DFT results

Mo7Si in Pm-3 was studied in DFT (r2SCAN), where its incompressibility equals 261 GPa.